Calculated properties

Compound; System; Method; Remark; Lattice parameter a [Å]; Lattice parameter c [Å]
wurtzite-structure AlN with 33.3% of its cation sites occupied by Gd; (0001) film, in-plane biaxial strain -3%, a single quasi-random Al32Gd16N48 configuration; r2SCAN; not checked against measurements; 3.255; 5.400